According to r2SCAN, KCa₄(AsO₄)₃ [C2/c] has a calculated energy gap of 4.5 eV.
According to r2SCAN, La12Sc7Ga12SbO48 [R-3] has a bulk modulus of 150 GPa.
At the r2SCAN level, AlC2P [Pmc21] shows a rigidity modulus of 167 GPa and a modulus of elasticity of 396 GPa.
At the r2SCAN level, YbPdSn₂ [Cmcm] shows a bulk modulus of 75 GPa.
At the HSE06, of the electrons alone, at long wavelengths level, NaGeBO3 [P63] shows a refractive index anisotropy (Δn) of 0.142 and a refractive index of 1.556.
According to r²SCAN with the gap of HSE06, with independent particles, BaZnOTe [R3m] has an imaginary refractive index k of the film at 193 nm of 1.88 and a film n at 193 nm of 2.55.
According to r²SCAN+rVV10, SiO(SO₃) [I4̄] has a net magnetization of 0.0 μ_B/atom.
According to r2SCAN, KMg₄(PO₄)₃ [Pnnm] has a net magnetization of 0.0 μ_B/atom.
According to r²SCAN+U, TlV3O8 [P21/m] (temperature: 300) has a c-axis lattice thermal conductivity at 300 K from the Boltzmann transport equation with r2SCAN+U of 0.48 W/(m K).
According to r2SCAN, KHg (100) [P1̄] has a work function φ of 2.1 eV.
At the r2SCAN level, molybdenum disilicide (011) [Cccm] shows a specific surface energy of 2.2 J/m².
According to r2SCAN, Ba2Y2O5 [C2/m] has a calculated energy gap of 3.3 eV.
At the r²SCAN with independent particles and HSE06's gap level, YSiHBrF3 [Cmcm] shows an Abbe number (νd) of 16.3, a difference in optical absorption threshold between polarizations of 2.78 eV, an independent-particle electronic dielectric constant of 2.75, a photovoltaic efficiency limit for an absorber thickness of 500 nm of 1.2 % and an α at λ = 589 nm of 0.00 per μm.
According to r²SCAN's bands fitted to HSE06's (without spin-orbit coupling), Ba2ZnN2 [I4/mmm] (temperature: 600, bands: hse06, carriers: holes, doping: 19) has an input band gap at the HSE06 level of 1.27 eV.
According to r²SCAN+rVV10, Cd₂Se₃S (110) [Pm] has a specific surface energy of 0.4 J/m².
At the r²SCAN, for the best-conducting or the mean polarisation level, CaYC₄ [I4₁/amd] shows an interband onset energy (interband ε₂ = 1, best-conducting or average polarisation) of 0.57 eV and a lowest plasmon energy for the most conductive or the average polarisation of 2.25 eV.